DFT results

[PBEsol] MgCd3Zn2O6 in P3m1 (remark: without LO-TO splitting): highest zone-center phonon = 584 cm-1
[PBEsol] wurtzite aluminum monophosphide in P63mc, ε_biax = +0.8% in the (0001) plane (remark: without LO-TO splitting): highest zone-center phonon = 427 cm-1
[PET-OMAD-S (machine-learned potential)] BaLa2Hg3 in P4/mmm (remark: without LO-TO splitting): highest zone-center phonon = 90 cm-1
[PBEsol] HfNiGe in P63mc (remark: without LO-TO splitting): highest zone-center phonon = 263 cm-1
[PBEsol] Ag2HgPbS2Se2 in Fmm2 (remark: without LO-TO splitting): highest zone-center phonon = 264 cm-1
[r2SCAN] MgScGaO4 in Imma (remark: without LO-TO splitting): highest zone-center phonon = 711 cm-1
[r2SCAN] Rb3OI in Pm-3m (remark: without LO-TO splitting): highest zone-center phonon = 166 cm-1
[PBEsol] Zr2Ir in I4/mcm, +4.5% [100]/[001] shear strain (remark: without LO-TO splitting): highest zone-center phonon = 208 cm-1
[r2SCAN] VPt5 in P4/mmm (remark: without LO-TO splitting): highest zone-center phonon = 292 cm-1
[HSE06] ScPtNi2 in P4/mmm, at 10 GPa (remark: without LO-TO splitting): highest zone-center phonon = 294 cm-1
[GAM] NbOsAs in F-43m (remark: without LO-TO splitting): highest zone-center phonon = 207 cm-1
[HSE06] Zn3SnS4 in I-42m (remark: without LO-TO splitting): highest zone-center phonon = 305 cm-1
[r2SCAN+D3(BJ)] Sr2SCl2 in R-3m (remark: without LO-TO splitting): highest zone-center phonon = 242 cm-1
[PBEsol] B3As2Sb in P3m1 (remark: without LO-TO splitting): highest zone-center phonon = 693 cm-1
[r2SCAN+D3(BJ)] Sc2H2IBr3 in P3m1 (remark: without LO-TO splitting): highest zone-center phonon = 995 cm-1
[PET-OMat-S (machine-learned potential)] LaHf2Ni in P4/mmm (remark: without LO-TO splitting): highest zone-center phonon = 124 cm-1
[SevenNet-l3i5 (machine-learned potential)] MgZn4SSe4 in I-4m2, uniaxial ε_[001] = +2%, ε⊥ = 0 (remark: without LO-TO splitting): highest zone-center phonon = 311 cm-1
[HISS+SOC] RbMg4Sb3 in P4/mmm, at 2 GPa (remark: without LO-TO splitting): highest zone-center phonon = 295 cm-1
[PET-MAD-S 1.6 (machine-learned potential)] Au2HgSnS3Te in Cm (remark: without LO-TO splitting): highest zone-center phonon = 335 cm-1
[LDA] InGaPAs in R3m (remark: without LO-TO splitting): highest zone-center phonon = 360 cm-1
[PBEsol] layered hexagonal MgMoN2, +6.75% [0001]/[11-20] shear strain (remark: without LO-TO splitting): highest zone-center phonon = 802 cm-1
[PET-OMat-S (machine-learned potential)] HgAs4Sb4S in R3m (remark: doubtful: it relaxed to a cell whose proportions differ from the given one's by over 8%; without LO-TO splitting): highest zone-center phonon = 239 cm-1
[PBEsol] Na3WO3F3 in R3 (remark: without LO-TO splitting): highest zone-center phonon = 913 cm-1
[LDA] B19 TiPd in Pmma, ε_biax = +1.2% in the (100) plane (remark: without LO-TO splitting): highest zone-center phonon = 252 cm-1
[SevenNet-l3i5 (machine-learned potential)] FeCo4Pd in P3m1 (remark: without LO-TO splitting): highest zone-center phonon = 357 cm-1
[vdW-DF3-opt2] CaCdSi in P63/mmc (remark: without LO-TO splitting): highest zone-center phonon = 289 cm-1
[PET-MAD-S 1.6 (machine-learned potential)] YGaP2 in P-4m2 (remark: without LO-TO splitting): highest zone-center phonon = 348 cm-1
[MEAM (force field)] Ti5Pd in Cmmm, +1% uniaxial strain along [100] (remark: without LO-TO splitting): highest zone-center phonon = 391 cm-1
[r2SCAN] Sr2BeP2 in Cmc21 (remark: without LO-TO splitting): highest zone-center phonon = 574 cm-1
[PBEsol] BaAgCuZn in R3m (remark: without LO-TO splitting): highest zone-center phonon = 184 cm-1
[PET-OMAD-S (machine-learned potential)] BaAgGe3 in I4mm (remark: without LO-TO splitting): highest zone-center phonon = 194 cm-1
[r2SCAN+D3(BJ)] W3MoS3Se5 in P3m1, under 1.5 GPa (remark: without LO-TO splitting): highest zone-center phonon = 426 cm-1